DFT results

Crystal & Space group & Method & Result \\
\hline
LiH$_3$F$_4$ & R$\bar{3}$c & r²SCAN & density-of-states mass of conduction electrons 0.62 m₀; CB effective density of states at room temperature 1.2e+19 cm⁻³; energy separation between the two lowest conduction bands 3.66 eV; effective mass of holes 5.2 m₀; m$_h$* (DOS) 5.2 m₀; valence band effective density of states N$_v$ at room temperature 3e+20 cm⁻³ \\
CrAgF$_4$ & Cmmm & r2SCAN+U & density-of-states mass of conduction electrons 0.77 m₀; CB effective density of states at room temperature 1.7e+19 cm⁻³; spacing of the two lowest conduction bands in the spin channel of the CBM 0.64 eV; energy separation to the opposite-spin conduction band minimum 0.66 eV; effective mass of holes 3.1 m₀; m$_h$* (DOS) 5.4 m₀ \\